- W (Im3̄m), Si solute atom at the (110) surface, unreconstructed, with the step along [1-11], on the vicinal (5 4 -1) surface with terraces 11.6 Å wide, one Si per 8.2 Å of step: PBEsol (remark: the same calculation in r2SCAN+rVV10 missed its lab check) step binding energy (most stable step site vs. most stable terrace site, positive if the step is favored) 0.39 eV, step energy change Δβ per unit length (Si moved from terrace to step) -48 meV/Å, log₁₀ of the step/terrace Boltzmann population ratio per site at 25 °C (lowest-energy site of each, dilute limit) 6.6, log₁₀ of the step/terrace Boltzmann population ratio per site at 200 °C (lowest-energy site of each, dilute limit) 4.2, log₁₀ of the step/terrace Boltzmann population ratio per site at 400 °C (lowest-energy site of each, dilute limit) 2.9